DFT results

Calculations on Tl₂ZnSiTe₄ (I-42m) with r²SCAN+rVV10 yield a ΔHf of -0.34 eV per atom.
Calculations on η-carbide-type Zr₄Pt₂O with r2SCAN meta-GGA yield a ΔHf of -1.54 eV per atom.
Calculations on DySbTe₃ (R3m) with r²SCAN+rVV10 yield a ΔHf of -0.87 eV per atom.
Calculations on Ba₄Ti₃O₁₀ (Fmm2) with r2SCAN meta-GGA yield a ΔHf of -3.37 eV per atom.
Calculations on Sr₃₂NbV₇N₃₂ (P1) with r2SCAN meta-GGA yield a ΔHf of -1.10 eV per atom.
Calculations on La₃Pt₄Zn₇ (C2/m) with r2SCAN meta-GGA yield a ΔHf of -0.78 eV per atom.
Calculations on Al₈Hf₂₄N₁₅ (P3m1) (spin polarisation off) with r2SCAN meta-GGA yield a ΔHf of -1.36 eV per atom.
Calculations on Sr₄BiOsV₆O₂₂ (P1) with r2SCAN meta-GGA yield a ΔHf of -2.63 eV per atom.
Calculations on NaIn(SeO4)2 (C2/m) with r²SCAN+rVV10 yield a ΔHf of -1.22 eV per atom.
With r2SCAN meta-GGA, we obtain for Rh₂ZnB (Cmcm) a ΔHf of -0.48 eV per atom.
With HSE06+D3, we obtain for GeAs₂Se₄ (R-3m) a ΔHf of -0.13 eV per atom.
Calculations on Ca5Ge3O (I4/mcm) with r2SCAN meta-GGA yield a ΔHf of -1.21 eV per atom.